| compound | symmetry | case | functional | volume [Å³/atom] |
|---|---|---|---|---|
| trigonal Hf3PtSe7Te | P3m1 | - | r2SCAN+rVV10 | 25.2 |
| Sr2Pd4As3Pb | P-4m2 | - | SOGGA | 20.3 |
| rhombohedral MgZn4SSe4 | R3m | ε_biax = +1.5% in the (10-10) plane | r2SCAN | 23.1 |
| rhombohedral RbBrCl2 | R-3m | - | HSE06 | 32.2 |
| rhombohedral CuAuSn6 | R-3 | - | PBEsol | 23.9 |
| tetragonal BaAuAgGe2 | I-4m2 | - | SevenNet-0 (machine-learned potential) | 23.6 |
| Na2GeSSe2 | Cmc21 | - | r2SCAN | 27.4 |
| cubic NaAg2AlF6 | Fm-3m | pressure: 3 GPa | PBEsol | 12.0 |
| CuGeF6 | R-3 | - | r2SCAN | 11.6 |
| trigonal InSbSe3 | P3m1 | - | MACE-MPA-0+D3(BJ) (machine-learned potential) | 26.0 |
| orthorhombic HfSi3C4 | Amm2 | Imm2 configuration, 42% heteroatomic pairs | PBEsol | 11.7 |
| NaAuS2 | C2/m | - | MACE-MPA-0 (machine-learned potential) | 24.5 |